| formula | space group | method | result |
|---|---|---|---|
| TaOI<sub>2</sub> | C2/m | r2SCAN+D4 | ρ 6.83 g/cm³; energy relative to competing phases -16 meV atom⁻¹ |
| Si<sub>16</sub>Sb<sub>8</sub>As<sub>30</sub>Te<sub>9</sub> | P-3 | r2SCAN+rVV10 | bulk modulus B 32 GPa |
| PbTe2F10 | P-4m2 | r²SCAN | ρ 5.09 g/cm³; energy relative to competing phases 24 meV atom⁻¹; cohesion energy 3.55 eV per atom |
| AlTaScC | P6<sub>3</sub>mc | PBE | ρ 7.01 g/cm³; energy relative to competing phases 12 meV atom⁻¹; cohesion energy 6.46 eV per atom; total DOS at the Fermi energy 0.29 per eV per atom |
| UCrO<sub>6</sub> | Ama2 | r2SCAN+U | mean atomic volume 21.5 A^3/atom |
| manganese(III) oxychloride (MnOCl) | Pmmn | r2SCAN+rVV10 | ρ 3.67 g/cm³; energy relative to competing phases 79 meV atom⁻¹; cohesion energy 4.33 eV per atom; total DOS at the Fermi energy 0.29 per eV per atom |
| Sc2OCl | R-3m | r2SCAN+rVV10 | total magnetic moment per atom 0.00 μB per atom |
| PdPt2I6 | P21/c | r2SCAN+rVV10 | formation energy -0.18 eV per atom |